{"formula": "tetragonal Ba2MnO4", "sg": "I4/mmm", "xc": "DFT-r2SCAN", "cell length a [angstrom]": 3.924, "c-axis length [angstrom]": 13.25, "ρ [g cm⁻³]": 6.406, "mean nearest-neighbor separation [angstrom]": 2.165}